DFT results

| formula | space group | system | functional | result |
|---|---|---|---|---|
| Co4ZrTaSi4 | Cmmm, orthorhombic | -1.6% biaxial strain in the (001) plane | DFT-PBEsol | density of states within about 0.2 eV of the Fermi level 0.470 states/eV per atom; energy relative to the unstrained cell 9.789 meV/atom; mean in-plane stress, positive in tension -7.858 GPa |
| ordered Ta0.5Nb0.5P | Pmm2, orthorhombic | +0.75% biaxial strain in the (010) plane | optPBE-vdW | density of states within about 0.2 eV of the Fermi level 0.118 states/eV per atom; energy relative to the unstrained cell 1.668 meV/atom; mean in-plane stress, positive in tension 2.325 GPa |
| LaZnAl | Imm2 | +2% biaxial strain in the (001) plane | WC | density of states within about 0.2 eV of the Fermi level 0.486 states/eV per atom |
| TiTaNb | P3m1, trigonal | - | LDA (VWN) | density of states within about 0.2 eV of the Fermi level 1.494 states/eV per atom; mean Fermi velocity 2.824 10⁵ m/s |